DFT results

Mg$_2$Rh$_5$Si$_2$Sb [P4/mbm] / r2SCAN / states at Fermi level with spin-orbit coupling 0.26 per eV per atom
Y3Sc3ReTe2 [P-62m] / r2SCAN / formation energy -0.8 eV per atom
BaRhAsF [P4/nmm] / r2SCAN / nearest neighbours (Rh–As) 2.46 Å / nearest neighbours (Ba–F) 2.63 Å
InGeF$_5$ [C2/m] / r2SCAN+rVV10 / electrons per atom (filled shells, In 5s) 0.4 / band centre from the valence band top (filled shells, In 5s) -6.38 eV / electrons per atom (filled shells, In 5p) 0.5 / band centre from the valence band top (filled shells, In 5p) -4.66 eV / electrons per atom (filled shells, Ge 4s) 1.9 / band centre from the valence band top (filled shells, Ge 4s) -4.46 eV
Pt$_6$Cu$_3$Al [P2$_1$/m] / r2SCAN / mean Bader basin volume (Pt) 17.5 Å³ / mean Bader basin volume (Cu) 10.3 Å³ / mean Bader basin volume (Al) 4.7 Å³
fluorite-type YH$_2$ / r2SCAN / interband ε2 (3 eV) 7.5 / interband ε2 (5 eV) 4.8
Ba2Pt4Ga3Sn [P-4m2] / r2SCAN / electrons per atom (filled shells, Ga 4p) 2.2 / band centre from the Fermi level (filled shells, Ga 4p) -3.20 eV / electrons per atom (filled shells, Sn 5s) 1.5 / band centre from the Fermi level (filled shells, Sn 5s) -7.47 eV / electrons per atom (filled shells, Sn 5p) 2.8 / band centre from the Fermi level (filled shells, Sn 5p) -3.27 eV
La2MnVS6 [P21/c] / HSE06 / calculated least direct gap 0.67 eV
MgIr2Ge2 [P4/nmm] / r2SCAN / calculated band gap with spin-orbit coupling 0.00 eV
CoPt12Ga3 [P4/mmm] / r2SCAN / mean Bader charge (Co) 0.82 e / mean Bader charge (Pt) -0.32 e / mean Bader charge (Ga) 0.99 e
La6SnS5 [C2/m] / r2SCAN+rVV10 / elastic constant (C44) 62.7 GPa / elastic constant (C55) 63.5 GPa / elastic constant (C66) 44.0 GPa / elastic constant (C15) -27.5 GPa / elastic constant (C25) 26.3 GPa / elastic constant (C35) 0.0 GPa
AgNi$_2$CoF$_8$ [Cmmm] / r2SCAN+U / volume 12 Å³ per atom
RbAgPu$_2$Cl$_8$ [P2/m] / r2SCAN+rVV10 / calculated band gap 1.1 eV
Fe$_6$Si [R$\bar{3}$m] / r2SCAN / site moments (Si) -0.11 μB
Rb$_2$KEuF$_6$ [P2$_1$/c] / r2SCAN / other spins edge below the valence band top 2.01 eV / other spins edge above the conduction band bottom 3.73 eV
C11H11F3O4 [C2] / HSE06 / calculated band gap 5.0 eV
UPo$_3$ [P2$_1$/m] / r2SCAN+rVV10 / mean Bader basin volume (U) 23.3 Å³ / mean Bader basin volume (Po) 40.7 Å³
ScMnNi [Imma] / r2SCAN / field gradient Vzz (Sc) 1.90 ×10²¹ V/m² / field gradient's asymmetry (Sc) 0.43 / quadrupole coupling size (Sc) 10.1 MHz / highest NQR line (Sc) 2.13 MHz / field gradient Vzz (Mn) -4.35 ×10²¹ V/m² / field gradient's asymmetry (Mn) 0.30
CsAgGeF6 [P312] / r2SCAN / field gradient Vzz (Cs) -4.98 ×10²¹ V/m² / field gradient's asymmetry (Cs) 0.00 / quadrupole coupling size (Cs) 0.413 MHz / highest NQR line (Cs) 0.088 MHz / field gradient Vzz (Ag) 6.55 ×10²¹ V/m² / field gradient's asymmetry (Ag) 0.00
KLaSe4 [P4/nbm] / r2SCAN+rVV10 / quadrupole coupling size (La) 7.06 MHz / highest NQR line (La) 1.51 MHz / field gradient Vzz (Se) 55.5 ×10²¹ V/m² / field gradient's asymmetry (Se) 0.06
WPd$_5$Au$_4$ [P4/mmm] / r2SCAN / colour CIELAB (L*) 81 / colour CIELAB (a*) 3 / colour CIELAB (b*) 4 / colour CIELAB (C*) 5
RbTlAu$_2$Se$_2$ [Amm2] / r2SCAN+rVV10 / formation energy -0.5 eV per atom
AgAu7In2Sn2 [I4/mmm], 119Sn Mössbauer spectrum / r2SCAN / isomer shift against CaSnO3 or SnO2 (Sn) 2.47 mm/s / quadrupole splitting (Sn) -0.04 mm/s
V$_2$P$_3$O$_{10}$ [P2$_1$/m] / r2SCAN+U / elastic constant (C44) 40.0 GPa / elastic constant (C55) 69.7 GPa / elastic constant (C66) 69.7 GPa / elastic constant (C15) 6.8 GPa / elastic constant (C25) 27.8 GPa / elastic constant (C35) -10.6 GPa
LaY$_3$(BO$_3$)$_4$ [R32] / r2SCAN / formation energy -3.3 eV per atom
SrRhSn [C2/m] / r2SCAN / elastic constant (C46) 8.5 GPa
C$_8$H$_{24}$F$_6$N$_7$NiP [P$\bar{1}$] / HSE06 / calculated least direct gap 4.77 eV
ordered Rb$_{0.5}$K$_{0.5}$NaTe [P4mm] / r2SCAN+rVV10 / electrons per atom (filled shells, Rb 4p) 6.0 / band centre from the valence band top (filled shells, Rb 4p) -10.84 eV / electrons per atom (filled shells, K 3p) 6.0 / band centre from the valence band top (filled shells, K 3p) -13.84 eV / electrons per atom (filled shells, Te 5s) 1.8 / band centre from the valence band top (filled shells, Te 5s) -9.11 eV
RaSrMnAmO$_6$ [F$\bar{4}$3m] / r2SCAN+U / mean electron effective mass 2.50 electron masses
Sc$_2$Co$_2$Si [Immm] / r2SCAN / nearest neighbours (Co–Co) 2.25 Å / nearest neighbours (Co–Si) 2.37 Å / nearest neighbours (Sc–Co) 2.72 Å
PtTe$_2$ [P6$_3$mc] / r2SCAN+rVV10 (remark: metallic, and in good metals electrons carry most of the heat) / bulk over shear modulus 2.04 / longitudinal sound speed 2.85 km/s / transverse sound speed 1.55 km/s / mean sound speed 1.73 km/s / Debye temperature 173 K / minimum lattice thermal conductivity 0.37 W/(m K)
CrRhPt [I4mm] / r2SCAN / nearest neighbours (Cr–Rh) 2.61 Å / nearest neighbours (Cr–Pt) 2.68 Å